Computed values

trigonal SrScInCl6 (P-31c); r2SCAN+rVV10 shifted to the HSE06 gap; direct absorption onset at α = 1 μm⁻¹ 3.83 eV; theoretical energy difference ΔE (absorption onset minus band gap) 0.24 eV; direct absorption onset at α = 10 μm⁻¹ 4.00 eV; absorption coefficient at 589 nm from direct transitions 0.00 per μm; ideal solar cell efficiency η (thickness L = 0.5 μm, direct absorption) 0.2 %
C4H10I3NOPb (P212121); r2SCAN shifted to the HSE06 gap + spin-orbit coupling; direct absorption onset at α = 1 μm⁻¹ 3.19 eV; theoretical energy difference ΔE (absorption onset minus band gap) 0.14 eV; direct absorption onset at α = 10 μm⁻¹ 3.20 eV; absorption coefficient at 589 nm from direct transitions 0.00 per μm; ideal solar cell efficiency η (thickness L = 0.5 μm, direct absorption) 2.7 %
Na3YIn2O6 (C2/m); r2SCAN shifted to the HSE06 gap; direct absorption onset at α = 1 μm⁻¹ 4.32 eV; theoretical energy difference ΔE (absorption onset minus band gap) 0.27 eV; direct absorption onset at α = 10 μm⁻¹ 4.84 eV; absorption coefficient at 589 nm from direct transitions 0.00 per μm; ideal solar cell efficiency η (thickness L = 0.5 μm, direct absorption) 0.0 %
tetragonal RbNaS (P4/nmm); r2SCAN+rVV10 shifted to the HSE06 gap; direct absorption onset at α = 1 μm⁻¹ 3.57 eV; theoretical energy difference ΔE (absorption onset minus band gap) 0.10 eV; direct absorption onset at α = 10 μm⁻¹ 4.49 eV; absorption coefficient at 589 nm from direct transitions 0.00 per μm; ideal solar cell efficiency η (thickness L = 0.5 μm, direct absorption) 0.9 %
monoclinic C23H38N2O (C2); r2SCAN+rVV10 shifted to the HSE06 gap; direct absorption onset at α = 1 μm⁻¹ 6.15 eV; theoretical energy difference ΔE (absorption onset minus band gap) 0.49 eV; direct absorption onset at α = 10 μm⁻¹ 6.65 eV; absorption coefficient at 589 nm from direct transitions 0.00 per μm; ideal solar cell efficiency η (thickness L = 0.5 μm, direct absorption) 0.0 %
6H-SrMnO3 (P63/mmc); r2SCAN+U shifted to the HSE06 gap; direct absorption onset at α = 1 μm⁻¹ 3.23 eV; theoretical energy difference ΔE (absorption onset minus band gap) 0.23 eV; direct absorption onset at α = 10 μm⁻¹ 3.32 eV; absorption coefficient at 589 nm from direct transitions 0.00 per μm; ideal solar cell efficiency η (thickness L = 0.5 μm, direct absorption) 2.6 %
double perovskite NiMnIn2O6; r2SCAN+U shifted to the HSE06 gap; direct absorption onset at α = 1 μm⁻¹ 3.02 eV; theoretical energy difference ΔE (absorption onset minus band gap) 0.28 eV; direct absorption onset at α = 10 μm⁻¹ 3.23 eV; absorption coefficient at 589 nm from direct transitions 0.00 per μm; ideal solar cell efficiency η (thickness L = 0.5 μm, direct absorption) 4.3 %
tetragonal CsPb(BF4)Cl2 (P-4m2); r2SCAN shifted to the HSE06 gap; direct absorption onset at α = 1 μm⁻¹ 4.61 eV; theoretical energy difference ΔE (absorption onset minus band gap) 0.16 eV; direct absorption onset at α = 10 μm⁻¹ 4.62 eV; absorption coefficient at 589 nm from direct transitions 0.00 per μm; ideal solar cell efficiency η (thickness L = 0.5 μm, direct absorption) 0.0 %
triclinic C18H22Cl4N6O4Pt (P-1); r2SCAN+rVV10 shifted to the HSE06 gap; direct absorption onset at α = 1 μm⁻¹ 3.31 eV; theoretical energy difference ΔE (absorption onset minus band gap) 0.06 eV; direct absorption onset at α = 10 μm⁻¹ 4.27 eV; absorption coefficient at 589 nm from direct transitions 0.00 per μm; ideal solar cell efficiency η (thickness L = 0.5 μm, direct absorption) 1.6 %
orthorhombic C7NClF4 (Pca21); r2SCAN+rVV10 shifted to the HSE06 gap; direct absorption onset at α = 1 μm⁻¹ 4.47 eV; theoretical energy difference ΔE (absorption onset minus band gap) 0.00 eV; direct absorption onset at α = 10 μm⁻¹ 4.54 eV; absorption coefficient at 589 nm from direct transitions 0.00 per μm; ideal solar cell efficiency η (thickness L = 0.5 μm, direct absorption) 0.0 %
Sn5O2(PO4)2 (P-1); r2SCAN shifted to the HSE06 gap; direct absorption onset at α = 1 μm⁻¹ 3.82 eV; theoretical energy difference ΔE (absorption onset minus band gap) 0.28 eV; direct absorption onset at α = 10 μm⁻¹ 4.11 eV; absorption coefficient at 589 nm from direct transitions 0.00 per μm; ideal solar cell efficiency η (thickness L = 0.5 μm, direct absorption) 0.4 %
orthorhombic Na3Yb2(BO3)3 (Amm2); r2SCAN shifted to the HSE06 gap; direct absorption onset at α = 1 μm⁻¹ 4.09 eV; theoretical energy difference ΔE (absorption onset minus band gap) 0.09 eV; direct absorption onset at α = 10 μm⁻¹ 4.16 eV; absorption coefficient at 589 nm from direct transitions 0.00 per μm; ideal solar cell efficiency η (thickness L = 0.5 μm, direct absorption) 0.0 %
tetragonal GePoO4 (I41/amd); r2SCAN shifted to the HSE06 gap; direct absorption onset at α = 1 μm⁻¹ 4.74 eV; theoretical energy difference ΔE (absorption onset minus band gap) 0.34 eV; direct absorption onset at α = 10 μm⁻¹ 4.78 eV; absorption coefficient at 589 nm from direct transitions 0.00 per μm; ideal solar cell efficiency η (thickness L = 0.5 μm, direct absorption) 0.0 %
triclinic C22H12MnO8 (P-1); r2SCAN+rVV10 shifted to the HSE06 gap; direct absorption onset at α = 1 μm⁻¹ 4.28 eV; theoretical energy difference ΔE (absorption onset minus band gap) 1.04 eV; direct absorption onset at α = 10 μm⁻¹ 4.35 eV; absorption coefficient at 589 nm from direct transitions 0.00 per μm; ideal solar cell efficiency η (thickness L = 0.5 μm, direct absorption) 1.0 %
tetragonal Na2RaU2O7 (I4/mmm); r2SCAN+U shifted to the HSE06 gap; direct absorption onset at α = 1 μm⁻¹ 4.98 eV; theoretical energy difference ΔE (absorption onset minus band gap) 1.17 eV; direct absorption onset at α = 10 μm⁻¹ 5.24 eV; absorption coefficient at 589 nm from direct transitions 0.00 per μm; ideal solar cell efficiency η (thickness L = 0.5 μm, direct absorption) 0.1 %
C18H16N2PtS2 (Cc); r2SCAN+rVV10 shifted to the HSE06 gap; direct absorption onset at α = 1 μm⁻¹ 2.91 eV; theoretical energy difference ΔE (absorption onset minus band gap) 0.03 eV; direct absorption onset at α = 10 μm⁻¹ 2.98 eV; absorption coefficient at 589 nm from direct transitions 0.00 per μm; ideal solar cell efficiency η (thickness L = 0.5 μm, direct absorption) 5.0 %
monoclinic NH4MnCl3 (P21/c); r2SCAN+U+rVV10 shifted to the HSE06 gap; direct absorption onset at α = 1 μm⁻¹ 5.36 eV; theoretical energy difference ΔE (absorption onset minus band gap) 0.02 eV; direct absorption onset at α = 10 μm⁻¹ 5.54 eV; absorption coefficient at 589 nm from direct transitions 0.00 per μm; ideal solar cell efficiency η (thickness L = 0.5 μm, direct absorption) 0.0 %
hexagonal Ba5Re3O15Cl (P63cm); r2SCAN shifted to the HSE06 gap; direct absorption onset at α = 1 μm⁻¹ 4.19 eV; theoretical energy difference ΔE (absorption onset minus band gap) 0.07 eV; direct absorption onset at α = 10 μm⁻¹ 4.82 eV; absorption coefficient at 589 nm from direct transitions 0.00 per μm; ideal solar cell efficiency η (thickness L = 0.5 μm, direct absorption) 0.0 %
monoclinic Ba2YBiO6 (C2/m); r2SCAN shifted to the HSE06 gap; direct absorption onset at α = 1 μm⁻¹ 4.23 eV; theoretical energy difference ΔE (absorption onset minus band gap) 0.49 eV; direct absorption onset at α = 10 μm⁻¹ 4.50 eV; absorption coefficient at 589 nm from direct transitions 0.00 per μm; ideal solar cell efficiency η (thickness L = 0.5 μm, direct absorption) 0.0 %
rhombohedral Na2LiUCl6 (R3); r2SCAN+U shifted to the HSE06 gap; direct absorption onset at α = 1 μm⁻¹ 3.41 eV; theoretical energy difference ΔE (absorption onset minus band gap) 0.01 eV; direct absorption onset at α = 10 μm⁻¹ 3.73 eV; absorption coefficient at 589 nm from direct transitions 0.00 per μm; ideal solar cell efficiency η (thickness L = 0.5 μm, direct absorption) 1.6 %
triclinic C20H25NO4 (P1); r2SCAN+rVV10 shifted to the HSE06 gap; direct absorption onset at α = 1 μm⁻¹ 3.88 eV; theoretical energy difference ΔE (absorption onset minus band gap) 0.05 eV; direct absorption onset at α = 10 μm⁻¹ 3.88 eV; absorption coefficient at 589 nm from direct transitions 0.00 per μm; ideal solar cell efficiency η (thickness L = 0.5 μm, direct absorption) 0.1 %
tetragonal Rb2SiBrCl5 (I4mm); r2SCAN+rVV10 shifted to the HSE06 gap; direct absorption onset at α = 1 μm⁻¹ 4.46 eV; theoretical energy difference ΔE (absorption onset minus band gap) 0.62 eV; direct absorption onset at α = 10 μm⁻¹ 5.88 eV; absorption coefficient at 589 nm from direct transitions 0.00 per μm; ideal solar cell efficiency η (thickness L = 0.5 μm, direct absorption) 0.0 %
triclinic MgIn2(BO3)2 (P-1); r2SCAN shifted to the HSE06 gap; direct absorption onset at α = 1 μm⁻¹ 4.13 eV; theoretical energy difference ΔE (absorption onset minus band gap) 0.67 eV; direct absorption onset at α = 10 μm⁻¹ 4.20 eV; absorption coefficient at 589 nm from direct transitions 0.00 per μm; ideal solar cell efficiency η (thickness L = 0.5 μm, direct absorption) 0.0 %
orthorhombic EuThF6 (Cmme); r2SCAN shifted to the HSE06 gap; direct absorption onset at α = 1 μm⁻¹ 3.48 eV; theoretical energy difference ΔE (absorption onset minus band gap) 0.07 eV; direct absorption onset at α = 10 μm⁻¹ 3.62 eV; absorption coefficient at 589 nm from direct transitions 0.00 per μm; ideal solar cell efficiency η (thickness L = 0.5 μm, direct absorption) 1.3 %